SrRhAs (space group P6₃/mmc) by PET-OMat-S (machine-learned potential) -> E_form -0.80 eV atom⁻¹
LiMgRh2Zn2 (space group P1) by r²SCAN+SOC (remark: doubtful: it includes the strain energy of another functional's geometry) -> E_form -0.36 eV atom⁻¹
BaPdCuGa₂ (space group P4/nmm) by r²SCAN+SOC -> E_form -0.48 eV atom⁻¹
Ta2AgF12 (space group P-1), sheet, 1 layer by rVV10 -> E_form -2.88 eV atom⁻¹
MgTl₂ZnF₆ (space group P4/mmm) by PBEsol -> E_form -2.44 eV atom⁻¹
SrY3Pd4 (space group Cm) by PBEsol (remark: doubtful: it relaxed to a cell whose proportions differ from the given one's by over 8%) -> E_form -0.76 eV atom⁻¹
Mg₂TiAu₃ (space group P4/mmm) by HSE06 (remark: doubtful: it includes the strain energy of another functional's geometry) -> E_form -0.53 eV atom⁻¹
HfTi₂Se₆ (space group P3̄1m), sheet, thickness 1 layer by HSE06+D3(BJ) (remark: doubtful: it includes the strain energy of another functional's geometry) -> E_form -1.18 eV atom⁻¹
La₅NS₄ (space group I4/mmm) by PBEsol -> E_form -2.03 eV atom⁻¹
Cs₄RuO₄ (space group C2/m) by LDA (remark: doubtful: it includes the strain energy of another functional's geometry) -> E_form -1.57 eV atom⁻¹
Ca₂Ni₂Zn (space group Immm) by LDA (remark: doubtful: it includes the strain energy of another functional's geometry) -> E_form -0.21 eV atom⁻¹
CaMgP₂Te₃Se₃ (space group P1) by SCAN (remark: doubtful: it includes the strain energy of another functional's geometry) -> E_form -0.66 eV atom⁻¹
Sc₄TeS₃Se (space group P1̄) by MACE-MPA-0 (machine-learned potential) -> E_form -1.73 eV atom⁻¹
InGeTe₃ (space group P3̄1m) by PET-MAD-S 1.6 (machine-learned potential) (remark: doubtful: it includes the strain energy of another functional's geometry) -> E_form -0.28 eV atom⁻¹
TaW₆ (space group R3̄) by PBEsol -> E_form -0.05 eV atom⁻¹
MoNiCu₂ (space group P4mm) by PBEsol -> E_form 0.05 eV atom⁻¹
willemite-type zinc germanate by HSE06 (remark: doubtful: it includes the strain energy of another functional's geometry) -> E_form -1.67 eV atom⁻¹
TaRuO₄ (space group I4₁md) by MACE-MPA-0 (machine-learned potential) -> E_form -2.12 eV atom⁻¹
RuNbO4 (space group I41md) by HSE06 (remark: doubtful: it includes the strain energy of another functional's geometry) -> E_form -2.01 eV atom⁻¹
ZrTiGe (space group I4/mmm) by r²SCAN+SOC -> E_form -0.81 eV atom⁻¹
TiZr₂Ga₂ (space group P4/mbm) by BLYP (remark: doubtful: it includes the strain energy of another functional's geometry) -> E_form -0.40 eV atom⁻¹
Zr₃S₂TeSe₃ (space group P1) by rev-vdW-DF2 -> E_form -1.40 eV atom⁻¹
YCuSe₂ (space group P2/m) by PET-OMat-S (machine-learned potential) -> E_form -1.23 eV atom⁻¹
Cs₂TiBr₅I (space group I4mm) by LDA (remark: doubtful: it includes the strain energy of another functional's geometry) -> E_form -1.82 eV atom⁻¹